Calculated properties

CaMgZnAl (F-43m) (at 4.5 GPa) was studied in DFT-r2SCAN, where its electronic density of states near the Fermi level (within about 0.2 eV) equals 0.263 states/eV per atom and its ⟨vF⟩ equals 10.18 10⁵ m/s.
Within AM05, NNbSiW (Pmm2) is found to have an electronic density of states near the Fermi level (within about 0.2 eV) of 0.389 states/eV per atom and a ⟨vF⟩ of 4.692 10⁵ m/s.
Ir2Mg4Sc3Y (Amm2) (-2.25% biaxial strain in the (010) plane, other dimensions held) was studied in MS-B86bl, where its electronic density of states near the Fermi level (within about 0.2 eV) equals 0.542 states/eV per atom, its strain energy per atom equals 8.537 meV atom⁻¹ and its mean in-plane stress σ∥ (positive = tensile) equals -2.827 GPa.
AgPd (P-6m2) was studied in DFT-r2SCAN, where its electronic density of states near the Fermi level (within about 0.2 eV) equals 0.450 states/eV per atom, its ⟨vF⟩ equals 6.894 10⁵ m/s, its polarization-averaged intraband plasma energy equals 6.437 eV, its ωp (basal plane) equals 6.602 eV, its Drude ħω_p (c-axis component) equals 6.094 eV and its ⟨ρλ⟩ (orientational average) equals 9.337 10⁻¹⁶ Ω m².